Simulation summary

- Na2Li2ZrO4 (C2/m, #12): r2SCAN D_calc 3.297 g/cm3, mean distance to the closest neighbouring atom 2.046 Å, cell parameter a 10.95 Å, cell parameter along the b axis 3.225 Å, unit-cell edge length c 7.769 Å, lattice angle β of the conventional cell 127.8 degrees
- TaNbN (P31m, #157): MACE-MPA-0 (machine-learned potential) arithmetic mean of the Voigt and Reuss shear moduli 98.81 GPa, aggregate Young's modulus Y (VRH) 265.1 GPa, elastic stiffness constant C11 426.1 GPa, elastic stiffness constant C12 206.8 GPa, elastic stiffness constant C13 217.0 GPa, elastic stiffness constant C33 379.5 GPa
- LiHgBiF6 (P3): PBEsol D_calc 8.007 g/cm3, mean distance to the closest neighbouring atom 2.178 Å, cell parameter a 5.807 Å, unit-cell edge length c 3.767 Å, mean Li-site bond distance (CN = 6) 2.146 Å
- AgAlSeTe (I212121, #24): PET-OMAD-S (machine-learned potential) (remark: without LO-TO splitting) highest optical phonon frequency at Γ 334 cm-1
- MgHg4STe4 (Imm2), -3% uniaxial strain along [001]: r2SCAN volume per atom 33 Å^3/atom
- Hf2CrN3 (Immm, #71): PBEsol longitudinal wave velocity of the polycrystalline aggregate 6.258 km/s, speed of sound (shear waves, polycrystal) 3.547 km/s, Debye characteristic temperature from elastic data 534.7 K
- Cs2MgPbSe4 (I-42m, #121): PET-OMAD-S (machine-learned potential) (remark: without LO-TO splitting) highest optical phonon frequency at Γ 265 cm-1
- LiBa2NS (P4/mmm, #123): PET-OMat-S (machine-learned potential) (remark: without LO-TO splitting) highest optical phonon frequency at Γ 498 cm-1
- Lu2BrClI4 (Pm): r2SCAN+D3(BJ) D_calc 5.646 g/cm3, mean distance to the closest neighbouring atom 2.898 Å, cell parameter a 8.062 Å, cell parameter along the b axis 3.900 Å, unit-cell edge length c 9.710 Å, lattice angle β of the conventional cell 110.4 degrees
- ZrRhAuZn (I-4m2, #119): PBEsol elastic stiffness constant C33 268.0 GPa, elastic stiffness constant C44 58.25 GPa, in-plane Drude plasma frequency 1.895 eV, directionally averaged resistivity–mean free path product 57.51 10⁻¹⁶ Ω m², basal-plane resistivity scaling figure of merit (ρ0λ) 54.70 10⁻¹⁶ Ω m², ν (Hill average) 0.384
- SrIn2I4 (C2/m, #12), at 1 GPa: HSE06 computed min. direct gap 3.051 eV
- MgCd3Hg2Se6 (P3m1, #156): HISS+SOC volume per atom 28 Å^3/atom